Computed values

- Sm2Ru5Ga9 (space group I4/mmm, #139): r²SCAN shear elastic modulus 85 GPa, modulus of elasticity 215 GPa
- Fe5AlSi4 (space group P212121, #19): r²SCAN shear elastic modulus 113 GPa, modulus of elasticity 285 GPa
- Ca2TiWO6 (space group P21/c, #14): r2SCAN+U shear elastic modulus 87 GPa, modulus of elasticity 226 GPa
- Cr2TiSe4 (space group C2/m, #12): r²SCAN shear elastic modulus 44 GPa, modulus of elasticity 110 GPa